calcium amide (Ca(NH$_{2}$)$_{2}$) (#14); r2SCAN; electron density-of-states effective mass: 0.47 m_0; effective conduction band density of states (300 K): 8.2e+18 cm⁻³; splitting between the lowest and second-lowest conduction bands: 2.12 eV; m$_{h}$*: 1.7 m_0; hole density-of-states effective mass: 4.3 m_0; hole effective density of states (Nv) at 300 K: 2.2e+20 cm⁻³
Ti$_{4}$GeC$_{2}$ (#63); r2SCAN; shortest Ti–C bond length: 2.11 Å; shortest Ti–Ge bond length: 2.55 Å
C3H10N9NaO5 (Pc); r2SCAN+rVV10; H 1s electron count per atom (filled states): 0.4; centroid of the occupied H 1s PDOS (E$_{VBM}$ = 0): -6.74 eV
CsLaTe$_{3}$O$_{8}$ (#2); r2SCAN; Te 5s electron count per atom (filled states): 1.3; centroid of the occupied Te 5s PDOS (E$_{VBM}$ = 0): -7.90 eV; Te 5p electron count per atom (filled states): 1.9; centroid of the occupied Te 5p PDOS (E$_{VBM}$ = 0): -4.01 eV; O 2p electron count per atom (filled states): 5.0; centroid of the occupied O 2p PDOS (E$_{VBM}$ = 0): -2.25 eV